First-principles data

## Nb1 O4 W1 [Pmmm, no. 47]
PBE results
formation energy: -2.2 eV atom⁻¹

## Co1 Cu3 [P4/mmm, no. 123]
PET-OMat-S (machine-learned potential) results
formation energy: 0.2 eV atom⁻¹

## Pb3SiGe4 [P-43m]
LDA results
formation energy: 0.3 eV atom⁻¹

## Al2 Co1 Ni2 Pt1 [P4mm, no. 99]
PET-OMat-S (machine-learned potential) results
formation energy: -0.4 eV atom⁻¹

## Na3Ag2F5 [R-3m]
revPBE+D3(BJ) results
formation energy: -2.1 eV atom⁻¹

## Cd3 Ni4 Si3 [Pm, no. 6]
SevenNet-l3i5 (machine-learned potential) results
formation energy: -0.3 eV atom⁻¹

## Pb4 S1 Se1 Te2 [P4/mmm, no. 123]
r2SCAN results
formation energy: -0.5 eV atom⁻¹

## Ge6 Si5 Sn1 [P-4m2, no. 115]
PET-OMAD-S (machine-learned potential) results
formation energy: 0.0 eV atom⁻¹

## C1 Pb1 Se1 Sn1 [P3m1, no. 156]
LDA results
formation energy: 0.6 eV atom⁻¹

## Li1 Sc1 [P4/mmm, no. 123]
PET-OMat-S (machine-learned potential) results
formation energy: 0.1 eV atom⁻¹

## Ge1 Hf1 Te4 [Cmc21, no. 36]
PBE results
remark: doubtful: it includes the strain energy of another functional's geometry
formation energy: -0.5 eV atom⁻¹

## Cd1 Mg3 Se1 Te3 [P4/mmm, no. 123]
PW91 results
formation energy: -0.8 eV atom⁻¹

## SnGeSi2O8 [Cmm2]
MACE-MPA-0 (machine-learned potential) results
formation energy: -2.2 eV atom⁻¹

## Co1 Pd1 Si1 [P-62m, no. 189]
PET-OMat-S (machine-learned potential) results
formation energy: -0.5 eV atom⁻¹

## B1 Ga1 P1 Sb1 [Pmm2, no. 25]
MACE-MPA-0 (machine-learned potential) results
formation energy: 0.0 eV atom⁻¹

## Ni2 O13 Rb2 V4 [C2/m, no. 12]
PBE+U results
formation energy: -2.1 eV atom⁻¹

## Ge1 Hf2 O8 Zr1 [P2, no. 3]
SCAN results
remark: doubtful: it includes the strain energy of another functional's geometry
formation energy: -3.3 eV atom⁻¹

## Cu1 Nb3 [Pm-3m, no. 221]
PET-OMat-S (machine-learned potential) results
formation energy: 0.1 eV atom⁻¹

## CuGaSe2 [P4/mmm]
PBEsol results
formation energy: -0.3 eV atom⁻¹
expt.: CuGaSe2 (I-42d): formation enthalpy -316.6 kJ/mol

## As1 Ga1 In2 P2 [Imm2, no. 44]
PET-MAD-S 1.6 (machine-learned potential) results
formation energy: -0.4 eV atom⁻¹

## O9 Pb3 Ti2 Zr1 [Cmm2, no. 35]
r2SCAN results
remark: doubtful: it includes the strain energy of another functional's geometry
formation energy: -2.6 eV atom⁻¹

## Al1 Ga4 In1 P6 [P3m1, no. 156]
r2SCAN results
formation energy: -0.5 eV atom⁻¹

## Li1 Mn2 O3 [C2/c, no. 15]
PBEsol results
remark: not the ground state
formation energy: -1.6 eV atom⁻¹

## As5 In6 N1 [P31m, no. 157]
PET-OMat-S+D3(BJ) (machine-learned potential) results
formation energy: -0.1 eV atom⁻¹

## PbZn2SeTe2 [Cm]
r2SCAN+rVV10 results
remark: doubtful: it includes the strain energy of another functional's geometry
formation energy: -0.5 eV atom⁻¹

## cubic BaTiO3 [Pm-3m, no. 221]
WC results
formation energy: -3.2 eV atom⁻¹
expt.: BaTiO3 (P4mm): formation enthalpy -1659.8 kJ/mol, or -3.4405 eV/atom (298 K)

## L10 NiCu [P4/mmm]
r2SCAN results
remark: doubtful: it includes the strain energy of another functional's geometry
formation energy: 0.1 eV atom⁻¹

## As1 Fe1 N1 Sb1 [R3m, no. 160]
LDA results
remark: doubtful
formation energy: 0.0 eV atom⁻¹

## Cu1 Hg1 S1 Te1 [R3m, no. 160]
LDA results
remark: doubtful: it includes the strain energy of another functional's geometry
formation energy: 0.0 eV atom⁻¹

## Ga1 In4 P1 Sb4 [Cm, no. 8]
r2SCAN results
formation energy: -0.2 eV atom⁻¹

## Ga1 In1 Se2 [P-6m2, no. 187]
PET-OMat-S+D3(BJ) (machine-learned potential) results
formation energy: -0.5 eV atom⁻¹

## O3 Sb2 [P42/mcm, no. 132]
r2SCAN results
formation energy: -1.1 eV atom⁻¹
expt.: Sb4O6 (phase not stated): formation enthalpy -344 kcal/mol (298 K)